Simulation summary

| Formula | Case | Functional | Remark | Result |
|---|---|---|---|---|
| amorphous SiO2 (4.1 F nm⁻²) | ligand transfer F* + BCl3 → Cl* + BFCl2, which hands Cl to a top Si atom (originally bonded to 3 O and 1 F), 1.45 nm² cell | transition-state theory on r2SCAN+rVV10 | this method missed its lab check on barriers; one patch of a glass that a learned potential made | log10 of the rate per vacant site in s⁻¹ for barrier crossing from the gas phase, 1 Torr and 150 °C -13.2; log10 of the rate per vacant site in s⁻¹ for barrier crossing from the gas phase, 1 Torr and 250 °C -10.5; log10 of the rate per vacant site in s⁻¹ for barrier crossing from the gas phase, 1 Torr and 350 °C -8.7; log10 of the surface reaction rate constant in s⁻¹ at 150 °C, from the adsorbed state -7.4; log10 of the surface reaction rate constant in s⁻¹ at 250 °C, from the adsorbed state -3.8; log10 of the surface reaction rate constant in s⁻¹ at 350 °C, from the adsorbed state -1.4 |
| otherwise hydrogen-terminated Si(110) surface | reaction GeH3Cl(g) → GeH3* + Cl* (dissociative adsorption) at two bonded surface atoms (bare Si and bare Si), 1.25 nm² cell | transition-state theory on HSE06-D3(BJ)//r2SCAN+rVV10 | r2SCAN+rVV10 missed its lab check on barriers | log₁₀ of the rate of crossing the barrier from the gas, per free site, in s⁻¹, at p = 1 Torr and T = 600 °C 4.4; log₁₀ of the rate of crossing the barrier from the gas, per free site, in s⁻¹, at p = 1 Torr and T = 800 °C 3.9; log₁₀ of the rate of crossing the barrier from the gas, per free site, in s⁻¹, at p = 1 Torr and T = 1000 °C 3.6; log10 of the surface reaction rate constant in s⁻¹, starting from the adsorbed state, at 400 °C 11.7; log10 of the surface reaction rate constant in s⁻¹, starting from the adsorbed state, at 600 °C 11.9; log10 of the surface reaction rate constant in s⁻¹, starting from the adsorbed state, at 800 °C 11.9 |